Simulation summary

Crystal  System  Method  Remark  O K-edge NEXAFS onset shift referenced to the same atom without the defect [eV]  Defect-induced shift of the same atom's O K-edge absorption centroid [eV]
a-InGaZnO (In:Ga:Zn = 4:2:3)  O atom (neighbours Zn at 1.91 Å (which has 4 O), Zn at 1.94 Å (4 O), In at 2.01 Å (5 O); 3.25 Å from the defect) at an O vacancy (charge +2; the missing O was bonded to 1 In, 1 Ga and 1 Zn; nearest metals Zn at 2.2 Å, In at 2.2 Å, Ga at 2.3 Å, Zn at 3.3 Å and In at 3.4 Å)  r2SCAN with half a core hole  such values missed their lab check; a learned potential made the glass  -1.65  -0.20
amorphous In-Zn mixed oxide with a molar In-to-Zn ratio of 1:2  O atom (of a hydroxyl; neighbours Zn at 1.99 Å (which has 4 O), Zn at 2.13 Å (4 O), In at 2.29 Å (6 O); H at 0.989 Å; 0.99 Å from the defect) at interstitial H (charge +1; as a hydroxyl; nearest metals Zn at 2.5 Å, Zn at 2.5 Å, In at 2.7 Å, In at 2.9 Å and Zn at 3.1 Å)  r2SCAN with a full core hole  such values missed their lab check; a learned potential made the glass; includes a lasting rearrangement of the glass  1.79  1.25
amorphous Ga-Zn mixed oxide with a molar Ga-to-Zn ratio of 2:1  O atom (neighbours Ga at 1.89 Å (which has 4 O), Ga at 1.91 Å (5 O), Ga at 1.98 Å (5 O), Zn at 2.12 Å (4 O); 3.74 Å from the defect) at an O vacancy (charge +2; the missing O was bonded to 2 Ga and 1 Zn; nearest metals Zn at 2.2 Å, Ga at 2.9 Å, Ga at 3.4 Å, Ga at 3.4 Å and Zn at 3.4 Å)  r2SCAN with a full core hole  such values missed their lab check; a learned potential made the glass; includes a lasting rearrangement of the glass  -0.51  0.59
amorphous In-Ga mixed oxide with a molar In-to-Ga ratio of 1:2  O atom (neighbours Ga at 1.86 Å (which has 4 O), Ga at 1.87 Å (3 O), In at 2.27 Å (6 O); 2.2 Å from the defect) at an O vacancy (charge 0; the missing O was bonded to 1 In and 2 Ga; nearest metals Ga at 1.2 Å, In at 2.2 Å, Ga at 2.6 Å, Ga at 2.8 Å and Ga at 3.5 Å)  r2SCAN with half a core hole  such values missed their lab check; a learned potential made the glass  -0.20  -0.62
underdense amorphous InGaZnO₄ of density 5.53 g/cm³  O atom (neighbours Ga at 1.82 Å (which has 4 O), Zn at 1.95 Å (4 O), Ga at 1.96 Å (3 O); 3.04 Å from the defect) at an O vacancy (charge 0; the missing O was bonded to 1 In and 2 Ga; nearest metals Ga at 1.5 Å, In at 1.7 Å, Ga at 2.5 Å, Zn at 3.3 Å and In at 3.4 Å)  r2SCAN with half a core hole  such values missed their lab check; a learned potential made the glass  -0.70  0.33
a-InGaZnO (In:Ga:Zn = 3:2:1)  O atom (neighbours Ga at 1.93 Å (which has 4 O), Zn at 1.97 Å (4 O), Ga at 2.00 Å (4 O), In at 2.21 Å (5 O); 2.47 Å from the defect) at an O vacancy (charge +2; the missing O was bonded to 2 In, 1 Ga and 1 Zn; nearest metals Ga at 2.0 Å, In at 2.1 Å, Zn at 2.2 Å, In at 2.2 Å and In at 3.4 Å)  LAK with a full core hole on r2SCAN geometries  such values missed their lab check; a learned potential made the glass  0.25  -0.11
amorphous Ga-Zn mixed oxide with a molar Ga-to-Zn ratio of 1:1  O atom (neighbours Ga at 1.85 Å (which has 4 O), Ga at 1.86 Å (4 O), Zn at 2.10 Å (3 O); 3.36 Å from the defect) at an O vacancy (charge 0; the missing O was bonded to 2 Ga and 1 Zn; nearest metals Ga at 1.6 Å, Zn at 1.7 Å, Ga at 2.8 Å, Zn at 3.0 Å and Ga at 3.2 Å)  LAK with a full core hole on r2SCAN geometries  such values missed their lab check; a learned potential made the glass  -0.25  0.00
a-InGaZnO (In:Ga:Zn = 1:3:6)  O atom (neighbours Zn at 1.85 Å (which has 3 O), Ga at 1.96 Å (5 O), Zn at 1.98 Å (4 O), Zn at 2.10 Å (4 O); 3.27 Å from the defect) at an O vacancy (charge 0; the missing O was bonded to 4 Zn; nearest metals Zn at 1.6 Å, Zn at 1.8 Å, Zn at 1.9 Å, Zn at 2.6 Å and Ga at 3.5 Å)  r2SCAN with half a core hole  such values missed their lab check; a learned potential made the glass  -0.20  0.09
amorphous In-Ga-Zn oxide (In:Ga:Zn = 10:1:1)  O atom (of a hydroxyl; neighbours In at 2.14 Å (which has 5 O), In at 2.17 Å (6 O); H at 0.966 Å; 0.97 Å from the defect) at interstitial H (charge +1; as a hydroxyl; nearest metals In at 2.8 Å, Zn at 2.8 Å, In at 2.9 Å, Ga at 3.4 Å and In at 3.7 Å)  r2SCAN with half a core hole  such values missed their lab check; a learned potential made the glass; includes a lasting rearrangement of the glass  1.55  1.40
a-InGaZnO (In:Ga:Zn = 2:1:3)  O atom (neighbours In at 2.08 Å (which has 5 O), In at 2.09 Å (4 O), In at 2.18 Å (6 O); 2.61 Å from the defect) at an O vacancy (charge 0; the missing O was bonded to 3 In and 1 Zn; nearest metals In at 1.7 Å, Zn at 1.9 Å, In at 2.5 Å, In at 2.6 Å and In at 3.2 Å)  LAK with a full core hole on r2SCAN geometries  such values missed their lab check; a learned potential made the glass; includes a lasting rearrangement of the glass  -1.23  -0.04
amorphous In-Zn mixed oxide with a molar In-to-Zn ratio of 5:1  O atom (neighbours Zn at 1.97 Å (which has 4 O), In at 2.12 Å (6 O), In at 2.21 Å (6 O), In at 2.29 Å (3 O); 3.16 Å from the defect) at an O vacancy (charge 0; the missing O was bonded to 3 In; nearest metals In at 1.6 Å, In at 1.9 Å, In at 2.1 Å, In at 3.6 Å and In at 3.6 Å)  LAK with a full core hole on r2SCAN geometries  such values missed their lab check; a learned potential made the glass  -0.22  -0.09
a-InGaZnO (In:Ga:Zn = 3:1:2)  O atom (of a hydroxyl; neighbours Zn at 2.00 Å (which has 4 O), In at 2.21 Å (5 O), In at 2.27 Å (6 O); H at 0.971 Å; 0.97 Å from the defect) at interstitial H (charge +1; as a hydroxyl; nearest metals Zn at 2.2 Å, Ga at 2.5 Å, In at 2.6 Å, In at 2.9 Å and In at 2.9 Å)  r2SCAN with a full core hole  such values missed their lab check; a learned potential made the glass  2.04  1.33